Calculations on gaseous MoEt (name: ethylmolybdenum) with ωB97M-V//ωB97X-D3(BJ) yield an energy change of the cation on relaxation from the neutral geometry (with rearrangement) of -0.47 eV and an anion energy change on optimisation from the neutral molecule's geometry of -0.01 eV.
With ωB97M-V//ωB97X-D3(BJ), we obtain for gaseous ReOF3 (name: trifluorooxorhenium) a cation relaxation energy (E_relaxed − E_neutral geometry) of -0.89 eV and an anion energy change on optimisation from the neutral molecule's geometry of -0.98 eV.